DFT results

According to rev-vdW-DF2, Ti(CH3C(CH3)O) adsorbed on Si-terminated C49-TiSi2(021) (axes a < c < b) has a shortest bond from adsorbate Ti to surface Si of 2.56 Å, a shortest bond from adsorbate Ti to surface Ti of 2.84 Å, a shortest bond from adsorbate C to surface Si of 1.99 Å, a C-C bond length within the adsorbate of 1.52 Å, a Ti-O bond length within the adsorbate of 1.83 Å and a C-O bond length within the adsorbate of 1.45 Å.